Simulation summary

HfSSe (Se-Hf-S from the top) on SnS2 in the AbC BcA stacking, stacking order: bottom → top, anions: uppercase, in-plane lattices: strained to match
functional: optB86b-vdW
remark: not checked against measurements; sensitive to the choice of valence shells
energy relative to AbC AbC stacking: 16.89 meV per unit cell
interlayer spacing between the facing atomic planes: 3.058 Å